Computed values

1. Pt₅TlPb (P4/mmm): vdW-DF-cx DOS near EF (about ±0.2 eV) 0.434 states/eV per atom
2. L12 Ni3Ge (Pm-3m), on the lattice of Ni3Si: DFT (PBEsol) (remark: doubtful) DOS near EF (about ±0.2 eV) 0.469 states/eV per atom
3. WMo4As4P (Cm), +2.4% biaxial strain in the (001) plane, other dimensions held: DFT (PBE) DOS near EF (about ±0.2 eV) 0.478 states/eV per atom
4. rhombohedral MoB₂: DFT (PBE) DOS near EF (about ±0.2 eV) 0.320 states/eV per atom, relative energy E_rel (reference: P63/mmc structure) -4.52 meV atom⁻¹
5. CoAg (Cmmm): DFT (r2SCAN) DOS near EF (about ±0.2 eV) 0.610 states/eV per atom, average Fermi velocity 4.803 10⁵ m/s, spin polarization near the Fermi level -57.99 %, maximum local spin moment 2.076 Bohr magnetons
6. ordered PtGe₀.₅Si₀.₅ (P2₁/m): PBE+SOC DOS near EF (about ±0.2 eV) 0.253 states/eV per atom
7. ScHgGe (F-43m): DFT (PBE) DOS near EF (about ±0.2 eV) 0.724 states/eV per atom, average Fermi velocity 4.336 10⁵ m/s
8. VWGe2Si2 (P4/mmm), +1% biaxial strain in the (001) plane: DFT (r2SCAN) DOS near EF (about ±0.2 eV) 0.332 states/eV per atom, strain-induced change in total energy 3.213 meV atom⁻¹, avg. in-plane stress (+ = tension) 3.962 GPa
9. NbTiSi₄ (Amm2), with the lattice vectors of HfTiSi₄: AM05 DOS near EF (about ±0.2 eV) 0.459 states/eV per atom
10. TaNiAl2 (I-4m2), -1.5% uniaxial strain along [001]: DFT (PBE) DOS near EF (about ±0.2 eV) 0.778 states/eV per atom, average Fermi velocity 3.193 10⁵ m/s, strain-induced change in total energy 1.574 meV atom⁻¹, uniaxial tensile stress (negative in compression) -2.076 GPa
11. LiTaF₃ (P6₃/mmc), -2.4% strain applied along the [1-100] axis: DFT (PBE) DOS near EF (about ±0.2 eV) 0.910 states/eV per atom, strain-induced change in total energy 0.152 meV atom⁻¹, uniaxial tensile stress (negative in compression) -0.126 GPa
12. PbCaNb₂O₆ (P4/mmm): DFT-LDA DOS near EF (about ±0.2 eV) 0.329 states/eV per atom
13. Fe₂Co₂BC (Pm), +3% strain applied along the [100] axis: DFT (PBE) DOS near EF (about ±0.2 eV) 0.834 states/eV per atom, spin polarization near the Fermi level -54.69 %, maximum local spin moment 1.744 Bohr magnetons
14. PbSiBi₂ (R3m), at 2 GPa: r2SCAN+rVV10 (remark: doubtful) DOS near EF (about ±0.2 eV) 0.563 states/eV per atom, average Fermi velocity 9.261 10⁵ m/s
15. RhPd (P4/mmm), with the lattice vectors of CoPd: DFT (PBE) DOS near EF (about ±0.2 eV) 1.487 states/eV per atom, average Fermi velocity 4.056 10⁵ m/s
16. L12 PdCo₃: DFT (PBE) DOS near EF (about ±0.2 eV) 1.143 states/eV per atom, average Fermi velocity 2.892 10⁵ m/s, spin polarization near the Fermi level -76.42 %, G_Hill 94.71 GPa, Young's modulus (Voigt–Reuss–Hill average) 243.5 GPa, second-order elastic constant C11 266.6 GPa